{"formula": "LaZn2", "sg": "P6/mmm", "case": "+0.75% shear strain between [1-100] and [0001]", "xc": "PBEsol", "average nearest-neighbour interatomic distance [angstrom]": 2.830, "shortest La–neighbor distance in the first coordination shell [angstrom]": 3.174, "maximum first-shell bond length around lanthanum [angstrom]": 3.506}